Computed values

Calculations on Ag on the Al site in ordered In0.75Al0.25As [No. 215] (chemically ordered alloy) with r2SCAN+rVV10 yield a Bader charge of the Ag atom in charge state -1 of 0.11 e and a Bader charge of the Ag atom in charge state -2 of 0.08 e.
Calculations on Ag on the Ti site in tetragonal barium metatitanate with r²SCAN (remark: the perfect host is probably unstable at 0 K) yield a Bader charge of the Ag atom in charge state +1 of 1.51 e, a Bader charge of the Ag atom in charge state 0 of 1.37 e, a Bader charge of the Ag atom in charge state -2 of 1.03 e and a Bader charge of the Ag atom in charge state -3 of 0.70 e.
With r2SCAN+rVV10, we obtain for Ag at an interstitial site in ordered Mg0.5Zn0.5Se [No. 115] (chemically ordered alloy) a Bader charge of the Ag atom in charge state +1 of 0.10 e and a Bader charge of the Ag atom in charge state -1 of 0.24 e.
With r²SCAN, we obtain for Ag on the Ga site in luzonite-type Ga0.75Al0.25As (chemically ordered alloy) a Bader charge of the Ag atom in charge state -1 of 0.09 e and a Bader charge of the Ag atom in charge state -2 of 0.05 e.
With r²SCAN, we obtain for Ag on the Al site in ordered Ga0.75Al0.25P [No. 215] (chemically ordered alloy) a Bader charge of the Ag atom in charge state +1 of 0.21 e and a Bader charge of the Ag atom in charge state -2 of 0.09 e.